- InGaZnO4 with an amorphous structure, O atom (bonded to 3 In; 3.43 Å from the defect) at an O vacancy holding one H (charge -1; as H on metal; the missing O was bonded to 3 In and 1 Zn; nearest metals Zn at 1.6 Å, In at 2.0 Å, In at 2.3 Å, In at 2.5 Å and Ga at 3.6 Å): r²SCAN (remark: not checked against measurements; a learned potential made the glass; metals trap two of the electrons, and in HSE06 such forms are almost never as stable as charge +1; without the cell's charged background, about 0.2 eV higher per unit of positive charge; with the core hole its sign may differ) initial-state contribution to the O 1s binding energy shift from the average over O atoms in the defect-free film -0.45 eV, initial-state O 1s core-level shift (CLS) from the same atom's binding energy in the pristine structure -0.03 eV